Simulation summary

alpha-cristobalite SiO2 (101) surface carrying 4.9 × 10¹⁴ single silanols/cm², band of the C-H stretch of CH bonded to two C and Ir (mixed with the antisymmetric C-H stretch of CH2 bonded to two C; 5 modes per cell) at the reacting site after the step O-H* + Ir(EtCp)(cod) → O-Ir(cod)* + EtCpH (cod = 1,5-cyclooctadiene), computational cell 1.6 nm² in area by PBEsol (remark: such values missed their lab check in r2SCAN+rVV10; another conformer than in r2SCAN+rVV10; the product may have lower forms) => harmonic freq. (intensity-weighted avg.) 3005 cm^-1